First-principles data

Task: estimate the optB88-vdW result for a neutral Te vacancy (next to 3 Ta) in MoTaTe4 in P-6m2 (24-atom supercell) (remark: doubtful).
Answer: density of states within about 0.4 eV of the Fermi level 0.365 states/eV per atom

Q: What does LDA give for Ge5Pb3Sn2 in R3m?
A: The density of states within about 0.4 eV of the Fermi level is 0.091 states/eV per atom.

Q: What does PBE give for a Ta dopant on a Nb site in NbW4 in R-3m (dopant: Ta, 14.3%)?
A: The density of states within about 0.4 eV of the Fermi level is 0.424 states/eV per atom.

Q: What does r2SCAN give for a neutral Si vacancy (site 2 of 2) in Hf2IrPtSi2 in Pmc2_1 (24-atom supercell)?
A: The density of states within about 0.4 eV of the Fermi level is 0.449 states/eV per atom.

Task: estimate the r2SCAN result for a neutral Si vacancy (site 1 of 2) in ordered Pt2Ge0.25Si0.75 in P2/m (24-atom supercell).
Answer: density of states within about 0.4 eV of the Fermi level 0.306 states/eV per atom

Q: What does LAK give for a Te dopant on a S site in AuSTa5 in F-43m (1/4 substitution)?
A: The density of states within about 0.4 eV of the Fermi level is 0.478 states/eV per atom.

Task: estimate the PBEsol result for a neutral In vacancy (site 2 of 2) in In2GaSb3 in P3m1 (24-atom cell).
Answer: density of states within about 0.4 eV of the Fermi level 0.400 states/eV per atom

Task: estimate the r2SCAN+rVV10 result for As substituting for Te in Ti2CTe2 in I4/mmm (1 in 10).
Answer: density of states within about 0.4 eV of the Fermi level 0.559 states/eV per atom

Q: What does PBEsol give for rock-salt ScN in Fm-3m?
A: The density of states within about 0.4 eV of the Fermi level is 0.037 states/eV per atom.

Task: estimate the PBEsol result for a neutral F vacancy in TaTeF2 in P4/mmm (32-atom cell).
Answer: density of states within about 0.4 eV of the Fermi level 0.520 states/eV per atom

Q: What does r2SCAN give for a Zr dopant on an Y site in C15 Ir2Y in Fd-3m (1/8 substitution)?
A: The density of states within about 0.4 eV of the Fermi level is 0.706 states/eV per atom.

Task: estimate the LDA result for Co3NV in Pm-3m.
Answer: density of states within about 0.4 eV of the Fermi level 1.360 states/eV per atom, spin polarisation near the Fermi level 30.56 % and largest spin moment on one atom 1.195 μB